| formula | space group | case | method | remark | substitution energy [eV] |
|---|---|---|---|---|---|
| VTe2 | P-3m1 | tin-on-vanadium substitution (Sn_V), 1 in 9 | MACE-MPA-0 (machine-learned potential) | doubtful: it includes the strain energy of another functional's geometry | 0.46 |
| Ti3WZn2 | P4/mmm | gold-on-zinc substitution (Au_Zn), 1 in 8 | vdW-DF2 | doubtful: it includes the strain energy of another functional's geometry | -0.07 |
| CaLaPd5P2 | P4/mmm | barium-on-calcium substitution (Ba_Ca), 1 in 4 | r2SCAN+SOC | doubtful: it includes the strain energy of another functional's geometry | 1.35 |
| Pd5Au6 | C2/m | copper-on-palladium substitution (Cu_Pd) (next to 6 Au and 6 Pd), 1 in 15 | PBEsol | - | -0.12 |